[DFT-r2SCAN] monoclinic La3Ge4Si2 (C2/m, no. 12): number of 5d electrons per lanthanum atom in filled states = 2.2, mean energy of the filled lanthanum 5d states measured from the Fermi level = -2.56 eV, number of 4f electrons per lanthanum atom in filled states = 0.2, mean energy of the filled lanthanum 4f states measured from the Fermi level = -1.35 eV, number of 4s electrons per germanium atom in filled states = 1.3, mean energy of the filled germanium 4s states measured from the Fermi level = -8.88 eV
[r²SCAN+rVV10] monoclinic C14H19N3O3 (P21, no. 4): number of 2p electrons per carbon atom in filled states = 2.7, occupied C 2p band centre relative to the VBM = -4.77 eV, number of 1s electrons per hydrogen atom in filled states = 0.7, occupied H 1s band centre relative to the VBM = -5.62 eV, number of 2p electrons per oxygen atom in filled states = 4.7, occupied O 2p band centre relative to the VBM = -2.93 eV
[DFT-r2SCAN] orthorhombic Mg5Ni6Si (Immm, no. 71): number of 3d electrons per nickel atom in filled states = 9.1, mean energy of the filled nickel 3d states measured from the Fermi level = -1.84 eV, number of 3p electrons per silicon atom in filled states = 3.5, mean energy of the filled silicon 3p states measured from the Fermi level = -4.40 eV
[DFT-r2SCAN] tetragonal HfNb2In (P4/mmm, no. 123): number of 5p electrons per indium atom in filled states = 2.4, mean energy of the filled indium 5p states measured from the Fermi level = -2.62 eV
[DFT-r2SCAN] hexagonal TaNiZn (P-62m, no. 189): number of 5d electrons per tantalum atom in filled states = 4.4, mean energy of the filled tantalum 5d states measured from the Fermi level = -2.65 eV, number of 3d electrons per nickel atom in filled states = 8.8, mean energy of the filled nickel 3d states measured from the Fermi level = -2.42 eV, number of 3d electrons per zinc atom in filled states = 9.9, mean energy of the filled zinc 3d states measured from the Fermi level = -7.57 eV
[r²SCAN+rVV10] C6H18Cl4P2Si (P21/c): number of 3p electrons per silicon atom in filled states = 2.2, number of 2p electrons per carbon atom in filled states = 3.6, occupied C 2p band centre relative to the VBM = -4.08 eV, number of 3p electrons per phosphorus atom in filled states = 2.8, number of 1s electrons per hydrogen atom in filled states = 0.6, occupied H 1s band centre relative to the VBM = -4.58 eV
[r²SCAN+rVV10] triclinic C15H12AgN3O3S (P-1, no. 2): number of 4d electrons per silver atom in filled states = 9.8, occupied Ag 4d band centre relative to the VBM = -1.86 eV, number of 2p electrons per carbon atom in filled states = 2.8, occupied C 2p band centre relative to the VBM = -5.47 eV, number of 2p electrons per oxygen atom in filled states = 4.5, occupied O 2p band centre relative to the VBM = -3.53 eV
[r²SCAN+rVV10] monoclinic K2Ce2SnSe6 (C2/m, no. 12): number of 3p electrons per potassium atom in filled states = 6.0, occupied K 3p band centre relative to the VBM = -13.66 eV, number of 5d electrons per cerium atom in filled states = 2.1, number of 4f electrons per cerium atom in filled states = 1.0, occupied Ce 4f band centre relative to the VBM = -1.13 eV, number of 5s electrons per tin atom in filled states = 1.9
[DFT-r2SCAN] tetragonal Sc2Ni4ZnGa3 (P-4m2, no. 115): number of 3d electrons per scandium atom in filled states = 1.8, mean energy of the filled scandium 3d states measured from the Fermi level = -2.14 eV, number of 3d electrons per nickel atom in filled states = 8.9, mean energy of the filled nickel 3d states measured from the Fermi level = -2.02 eV, number of 3d electrons per zinc atom in filled states = 9.9, mean energy of the filled zinc 3d states measured from the Fermi level = -7.56 eV
[DFT-r2SCAN] tetragonal Ba2Pd4Ga3Si (P-4m2, no. 115): number of 5p electrons per barium atom in filled states = 5.9, mean energy of the filled barium 5p states measured from the Fermi level = -13.29 eV, number of 4d electrons per palladium atom in filled states = 9.3, mean energy of the filled palladium 4d states measured from the Fermi level = -3.29 eV, number of 4s electrons per gallium atom in filled states = 1.4, mean energy of the filled gallium 4s states measured from the Fermi level = -6.21 eV
[DFT-r2SCAN] hexagonal Zr3In3Al2 (P-62m, no. 189): number of 4d electrons per zirconium atom in filled states = 3.2, mean energy of the filled zirconium 4d states measured from the Fermi level = -2.09 eV, number of 5s electrons per indium atom in filled states = 1.0, mean energy of the filled indium 5s states measured from the Fermi level = -6.26 eV, number of 5p electrons per indium atom in filled states = 2.1, mean energy of the filled indium 5p states measured from the Fermi level = -3.22 eV
[DFT-r2SCAN] monoclinic Sr3Mg7Ag4 (C2/m, no. 12): number of 4d electrons per silver atom in filled states = 9.9, mean energy of the filled silver 4d states measured from the Fermi level = -5.19 eV
[DFT-r2SCAN] orthorhombic CaHfZr2N4 (Imma, no. 74): number of 5d electrons per hafnium atom in filled states = 2.3, mean energy of the filled hafnium 5d states measured from the Fermi level = -4.38 eV, number of 4d electrons per zirconium atom in filled states = 2.3, mean energy of the filled zirconium 4d states measured from the Fermi level = -4.25 eV, number of 2p electrons per nitrogen atom in filled states = 4.3, mean energy of the filled nitrogen 2p states measured from the Fermi level = -4.63 eV
[DFT-r2SCAN] orthorhombic Yb2Pd3Ge5 (Ibam, no. 72): number of 5d electrons per ytterbium atom in filled states = 1.9, mean energy of the filled ytterbium 5d states measured from the Fermi level = -4.06 eV, number of 4f electrons per ytterbium atom in filled states = 13.7, mean energy of the filled ytterbium 4f states measured from the Fermi level = -0.34 eV, number of 4d electrons per palladium atom in filled states = 9.2, mean energy of the filled palladium 4d states measured from the Fermi level = -3.99 eV
[DFT-r2SCAN] cubic Gd4RuCd (F-43m, no. 216): number of 5d electrons per gadolinium atom in filled states = 2.2, mean energy of the filled gadolinium 5d states measured from the Fermi level = -1.53 eV, number of 4f electrons per gadolinium atom in filled states = 7.0, mean energy of the filled gadolinium 4f states measured from the Fermi level = -5.35 eV, number of 4d electrons per ruthenium atom in filled states = 7.5, mean energy of the filled ruthenium 4d states measured from the Fermi level = -2.07 eV
[r²SCAN+rVV10] monoclinic C7H8N2OS (P21/c, no. 14): number of 2p electrons per nitrogen atom in filled states = 3.5, occupied N 2p band centre relative to the VBM = -3.86 eV, number of 3p electrons per sulfur atom in filled states = 4.0, occupied S 3p band centre relative to the VBM = -2.33 eV